DFT results

Calculations on AgI-IV (carriers: both) with PBEsol, with HSE06's band energies yield a momentum relaxation time τ_m for holes of 13 fs, a magnitude of the Seebeck coefficient at a hole concentration of 10¹⁸ cm⁻³ in that model of 400 μV K⁻¹, an acoustic scattering fraction of the p-type resistivity ρ_ac/ρ (nearest 5%) of 0.00 %, a hole DOS effective mass from the HSE06 band structure of 0.45 m_0 and an ambipolar mobility μ_a of 68 cm2/V·s. Calculations on Ag2CdSiTeS3 (Cm, #8) with PBEsol, with HSE06's band energies yield a momentum relaxation time τ_m for holes of 16 fs, a mobility of holes along the most favourable axis, computed using full matrix elements of 56 cm2/V·s, a magnitude of the Seebeck coefficient at a hole concentration of 10¹⁸ cm⁻³ in that model of 510 μV K⁻¹, a hole DOS effective mass from the HSE06 band structure of 1.50 m_0 and a p-type weighted mobility μ_p(m_d*/m_0)^(3/2) of 59 cm2/V·s.